{"formula": "rhombohedral CaHfB2O6", "sg": "R-3", "xc": "PBE0", "calculated E_g^dir [eV]": 7.75, "calculated SOC-corrected band gap [eV]": 7.73, "ρ [g cm⁻³]": 4.94, "formation energy ΔE_cp relative to the most competing phases [meV per atom]": -2}